{"compound": "GeSnSSe", "space_group": "R3m", "method": "PBEsol", "theoretical band gap [eV]": 0.2}